Task: estimate the LC-ωPBE-D3(BJ)/SMD//B3LYP-D4 result for the reaction Si(OH)<sub>3</sub>-OSn(OH)<sub>3</sub> + H2O (aqueous Si–O cleavage, Sn silicate cluster model) (3 further explicit waters, in pure water, associative path) (remark: this method missed its lab check; includes the metal's uptake of water; the metal may hold too few waters; forms with a further bridge, which can be much lower, were left out).
Answer: relative Gibbs energy of intermediate 1 (adduct, 25 °C, separated reactants = 0) 24.0 kJ/mol, Gibbs free energy of the second transition state (H transfer) relative to the separated reactants at 25 °C 18.3 kJ/mol, ΔG(separated reactants → adduct Int2) at 25 °C 4.3 kJ/mol and Gibbs free energy change from the isolated reactants to transition state 3 (silicon–oxygen bond scission) at 25 °C 16.2 kJ/mol